BaZn(BO3)F (P-6); r2SCAN shifted to the HSE06 gap; refractive index at long wavelengths: 1.67; electronic permittivity: 2.80; refractive index at 589 nm: 1.69; birefringence at long wavelengths: 0.026; birefringence at 589 nm: 0.027; Abbe number: 64
Ce2Ti2O7 (Fd-3m); r2SCAN+U shifted to the HSE06 gap; refractive index at long wavelengths: 2.21; electronic permittivity: 4.90; refractive index at 589 nm: 2.33; onset of direct absorption at 1 per μm: 2.43 eV; computed onset above band gap: 0.16 eV; onset of direct absorption at 10 per μm: 2.78 eV
Cs4La3BiS8 (R-3m); r2SCAN+rVV10 shifted to the HSE06 gap; refractive index at long wavelengths: 2.26; electronic permittivity: 5.10; refractive index at 589 nm: 2.39; birefringence at long wavelengths: 0.109; birefringence at 589 nm: 0.141; Abbe number: 13
ZrCl4 (P2/c); r2SCAN+rVV10 shifted to the HSE06 gap; refractive index at long wavelengths: 1.90; electronic permittivity: 3.62; refractive index at 589 nm: 1.95; birefringence at long wavelengths: 0.089; birefringence at 589 nm: 0.103; Abbe number: 24
C18H20N4O8 (P-1); r2SCAN+rVV10 shifted to the HSE06 gap; refractive index at long wavelengths: 1.75; electronic permittivity: 3.07; refractive index at 589 nm: 1.80; birefringence at long wavelengths: 0.384; birefringence at 589 nm: 0.449; Abbe number: 19
Cs2LiMoF6 (Fm-3m); r2SCAN+U shifted to the HSE06 gap; refractive index at long wavelengths: 1.63; electronic permittivity: 2.67; refractive index at 589 nm: 1.65; Abbe number: 59; onset of direct absorption at 1 per μm: 4.64 eV; computed onset above band gap: 0.13 eV
Gd3ONS2 (C2/m); r2SCAN shifted to the HSE06 gap; refractive index at long wavelengths: 2.37; electronic permittivity: 5.59; refractive index at 589 nm: 2.48; birefringence at long wavelengths: 0.032; birefringence at 589 nm: 0.037; Abbe number: 16
NaScB2O5 (P21/c); r2SCAN shifted to the HSE06 gap; refractive index at long wavelengths: 1.67; electronic permittivity: 2.78; refractive index at 589 nm: 1.68; birefringence at long wavelengths: 0.076; birefringence at 589 nm: 0.079; Abbe number: 57
K2SnF8 (C2/m); r2SCAN shifted to the HSE06 gap; refractive index at long wavelengths: 1.37; electronic permittivity: 1.89; refractive index at 589 nm: 1.38; birefringence at long wavelengths: 0.092; birefringence at 589 nm: 0.099; Abbe number: 78
C12H8MoN2O4Zn (P21/m); r2SCAN+rVV10 shifted to the HSE06 gap; refractive index at long wavelengths: 1.99; electronic permittivity: 3.97; refractive index at 589 nm: 2.09; birefringence at long wavelengths: 0.510; birefringence at 589 nm: 0.628; Abbe number: 13
PbGa2Se2S2 (Cccm); r2SCAN+rVV10 shifted to the HSE06 gap; refractive index at long wavelengths: 2.72; electronic permittivity: 7.41; refractive index at 589 nm: 2.96; birefringence at long wavelengths: 0.035; birefringence at 589 nm: 0.055; Abbe number: 9.1
Tl3Ca2Cl7 (Cmmm); r2SCAN+rVV10 shifted to the HSE06 gap; refractive index at long wavelengths: 1.88; electronic permittivity: 3.54; refractive index at 589 nm: 1.93; birefringence at long wavelengths: 0.026; birefringence at 589 nm: 0.029; Abbe number: 25
FrLiCdS2 (I-4m2); r2SCAN+rVV10 shifted to the HSE06 gap; refractive index at long wavelengths: 2.12; electronic permittivity: 4.49; refractive index at 589 nm: 2.21; birefringence at long wavelengths: 0.041; birefringence at 589 nm: 0.048; Abbe number: 15
GdScBr6 (C2); r2SCAN+rVV10 shifted to the HSE06 gap; refractive index at long wavelengths: 1.92; electronic permittivity: 3.70; refractive index at 589 nm: 1.98; birefringence at long wavelengths: 0.038; birefringence at 589 nm: 0.045; Abbe number: 22
C16H14BrNO2 (P21); r2SCAN+rVV10 shifted to the HSE06 gap; refractive index at long wavelengths: 1.74; electronic permittivity: 3.03; refractive index at 589 nm: 1.78; birefringence at long wavelengths: 0.098; birefringence at 589 nm: 0.105; Abbe number: 27
ScSbTe (Pnma); r2SCAN+rVV10 shifted to the HSE06 gap; refractive index at long wavelengths: 5.01; electronic permittivity: 25.1; refractive index at 589 nm: 4.98; birefringence at long wavelengths: 1.287; birefringence at 589 nm: 0.053; onset of direct absorption at 1 per μm: 0.78 eV
C12H11NO7 (P-1); r2SCAN+rVV10 shifted to the HSE06 gap; refractive index at long wavelengths: 1.73; electronic permittivity: 2.98; refractive index at 589 nm: 1.78; birefringence at long wavelengths: 0.294; birefringence at 589 nm: 0.372; Abbe number: 17
V2WBr12 (C2/m); r2SCAN+U+rVV10 shifted to the HSE06 gap; refractive index at long wavelengths: 2.44; electronic permittivity: 5.97; refractive index at 589 nm: 3.29; birefringence at long wavelengths: 0.123; birefringence at 589 nm: 0.363; onset of direct absorption at 1 per μm: 1.86 eV
NH4Br phase IV; r2SCAN+rVV10 shifted to the HSE06 gap; refractive index at long wavelengths: 1.74; electronic permittivity: 3.01; refractive index at 589 nm: 1.76; Abbe number: 40; onset of direct absorption at 1 per μm: 5.59 eV; computed onset above band gap: 0.09 eV; vs measured: NH4Br (solid, Pm-3m): refractive index 1.711 (at 589 nm, cubic), electronic permittivity 2.9
orthorhombic La2Ti2O7 (Cmc21); r2SCAN shifted to the HSE06 gap; refractive index at long wavelengths: 2.18; electronic permittivity: 4.73; refractive index at 589 nm: 2.23; birefringence at long wavelengths: 0.030; birefringence at 589 nm: 0.033; Abbe number: 28
RbK2MoO4 (Fmm2); r2SCAN+U shifted to the HSE06 gap; refractive index at long wavelengths: 1.79; electronic permittivity: 3.20; refractive index at 589 nm: 1.85; birefringence at long wavelengths: 0.072; birefringence at 589 nm: 0.070; onset of direct absorption at 1 per μm: 2.72 eV
BaPbSiS4 (P21/m); r2SCAN+rVV10 shifted to the HSE06 gap; refractive index at long wavelengths: 2.44; electronic permittivity: 5.96; refractive index at 589 nm: 2.58; birefringence at long wavelengths: 0.077; birefringence at 589 nm: 0.084; Abbe number: 14
K2Ca3Si3O10 (P-1); r2SCAN shifted to the HSE06 gap; refractive index at long wavelengths: 1.64; electronic permittivity: 2.68; refractive index at 589 nm: 1.65; birefringence at long wavelengths: 0.010; birefringence at 589 nm: 0.010; Abbe number: 65
Ba3PaF10 (Cmcm); r2SCAN shifted to the HSE06 gap; refractive index at long wavelengths: 1.53; electronic permittivity: 2.36; refractive index at 589 nm: 1.54; birefringence at long wavelengths: 0.016; birefringence at 589 nm: 0.017; Abbe number: 90